DFT (r2SCAN) predicts that tetragonal Co2RuInN in P4/mmm has an electrons per atom (filled shells, Co 3d) of 7.8, a band centre from the Fermi level (filled shells, Co 3d) of -2.30 eV, an electrons per atom (filled shells, Ru 4d) of 7.2, a band centre from the Fermi level (filled shells, Ru 4d) of -2.81 eV, an electrons per atom (filled shells, In 5s) of 1.1 and a band centre from the Fermi level (filled shells, In 5s) of -7.35 eV.
DFT (r2SCAN) predicts that tetragonal Mg2InSn2 in P4/mbm has an electrons per atom (filled shells, Sn 5p) of 3.3 and a band centre from the Fermi level (filled shells, Sn 5p) of -2.77 eV.
DFT (r2SCAN) predicts that CaZr2TeO8 in Cmmm has an electrons per atom (filled shells, Zr 4d) of 1.7, a band centre from the valence band top (filled shells, Zr 4d) of -3.16 eV, an electrons per atom (filled shells, Te 5s) of 0.7, a band centre from the valence band top (filled shells, Te 5s) of -9.54 eV, an electrons per atom (filled shells, Te 5p) of 1.2 and a band centre from the valence band top (filled shells, Te 5p) of -5.62 eV.
r²SCAN+U gives trigonal LaMnCrO6 in P-31c an electrons per atom (filled shells, La 5d) of 1.0, a band centre from the valence band top (filled shells, La 5d) of -3.42 eV, an electrons per atom (filled shells, La 4f) of 0.2, a band centre from the valence band top (filled shells, La 4f) of -2.31 eV, an electrons per atom (filled shells, Mn 3d) of 4.8 and a band centre from the valence band top (filled shells, Mn 3d) of -4.09 eV.